Calculated properties

Compound; Symmetry; Method; Remark; Result
MoCo; Cmme; r2SCAN; the magnetic order is undecided; "largest atomic moment 2.02 μB; magnetisation 0.83 T; size of the spin polarisation at Fermi level 39 %; lead of parallel spins over the best other order 2 meV per magnetic atom"
orthorhombic Tl3MnO6; Ibca; r²SCAN+U+rVV10; the magnetic order is undecided; "largest atomic moment 3.40 μB; magnetisation 0.00 T; size of the spin polarisation at Fermi level 0.00 %; lead of parallel spins over the best other order -1 meV per magnetic atom"
rhombohedral Sr3Ni2O6; R-3c; r²SCAN+U; the magnetic order is undecided; "largest atomic moment 1.69 μB; magnetisation 0.17 T; lead of parallel spins over the best other order 0.0 meV per magnetic atom"
tetragonal Ni3ZrO5; P4/mmm; r²SCAN+U; the magnetic order is undecided; "largest atomic moment 1.64 μB; magnetisation 0.00 T; size of the spin polarisation at Fermi level 0.00 %; lead of parallel spins over the best other order -13 meV per magnetic atom"
tetragonal IrOF4; I4/m; r2SCAN; -; "largest atomic moment 0.85 μB; magnetisation 0.00 T; lead of parallel spins over the best other order -123.2 meV per magnetic atom"
hexagonal Y4CoSi2; P-6; r2SCAN; -; "largest atomic moment 1.41 μB; magnetisation 0.08 T; size of the spin polarisation at Fermi level 41 %; lead of parallel spins over the best other order 14 meV per magnetic atom"
monoclinic MnZn2Ga2P4; Cm; r²SCAN+rVV10; -; "largest atomic moment 3.98 μB; magnetisation 0.00 T; lead of parallel spins over the best other order -143 meV per magnetic atom"
Ca2NbMoO6; P21/c; HSE06; -; "largest atomic moment 1.58 μB; magnetisation 0.00 T; lead of parallel spins over the best other order -42 meV per magnetic atom"
rhombohedral Ni3SiO5; R-3; r²SCAN+U; -; "largest atomic moment 1.67 μB; magnetisation 0.00 T; lead of parallel spins over the best other order -54 meV per magnetic atom"
monoclinic Mn2Rh2S5; C2/c; r²SCAN+rVV10; -; "largest atomic moment 3.89 μB; magnetisation 0.00 T; size of the spin polarisation at Fermi level 0.00 %; lead of parallel spins over the best other order -116 meV per magnetic atom"
tetragonal Ti2VO6; P42/mnm; r²SCAN+U; -; "largest atomic moment 0.81 μB; magnetisation 0.00 T; lead of parallel spins over the best other order -2 meV per magnetic atom"
triclinic ZnV7O12; P1; r²SCAN+U; the magnetic order is undecided; "largest atomic moment 1.54 μB; magnetisation 0.77 T; lead of parallel spins over the best other order 0.0 meV per magnetic atom"
monoclinic Co3Pt7; C2/m; r2SCAN; -; "largest atomic moment 2.27 μB; magnetisation 0.72 T; size of the spin polarisation at Fermi level 25 %; lead of parallel spins over the best other order 30 meV per magnetic atom"
tetragonal V5CoGa4; P4/m; r2SCAN; -; "largest atomic moment 1.67 μB; magnetisation 0.00 T; size of the spin polarisation at Fermi level 0.00 %; lead of parallel spins over the best other order -26 meV per magnetic atom"
tetragonal MnZrNbN2; P4/nmm; r2SCAN; -; "largest atomic moment 2.72 μB; magnetisation 0.00 T; size of the spin polarisation at Fermi level 0.00 %; lead of parallel spins over the best other order -136 meV per magnetic atom"
Cu3SiO3; P1; r2SCAN; -; "largest atomic moment 0.60 μB; magnetisation 0.01 T; size of the spin polarisation at Fermi level 12 %; lead of parallel spins over the best other order -54 meV per magnetic atom"
CuZnV2O6; C2; r²SCAN+U; the magnetic order is undecided; "largest atomic moment 1.48 μB; magnetisation 0.10 T; lead of parallel spins over the best other order 0.0 meV per magnetic atom"
monoclinic Gd2RuO5; P21/c; r2SCAN; the magnetic order is undecided; "largest atomic moment 6.84 μB; magnetisation 0.24 T; size of the spin polarisation at Fermi level 100 %; lead of parallel spins over the best other order -4 meV per magnetic atom"
hexagonal MoCrP2; P-6m2; r2SCAN; -; "largest atomic moment 2.29 μB; magnetisation 0.00 T; size of the spin polarisation at Fermi level 0.00 %; lead of parallel spins over the best other order -31 meV per magnetic atom"
NaOsSiO5; C2/c; r2SCAN; -; "largest atomic moment 1.11 μB; magnetisation 0.00 T; lead of parallel spins over the best other order -222 meV per magnetic atom"
triclinic FeTa3N6; P1; r2SCAN; -; "largest atomic moment 3.38 μB; magnetisation 0.08 T; size of the spin polarisation at Fermi level 12 %"
InV3O8; C2; r²SCAN+U; -; "largest atomic moment 1.48 μB; magnetisation 0.00 T; lead of parallel spins over the best other order -5 meV per magnetic atom"
monoclinic Ni2ScNbO6; P21; r²SCAN+U; -; "largest atomic moment 1.66 μB; magnetisation 0.00 T; lead of parallel spins over the best other order -82 meV per magnetic atom"
Ruddlesden-Popper Sr3Mo2O7; I4/mmm; r2SCAN; -; "largest atomic moment 0.82 μB; magnetisation 0.00 T; size of the spin polarisation at Fermi level 0.00 %; lead of parallel spins over the best other order -135 meV per magnetic atom"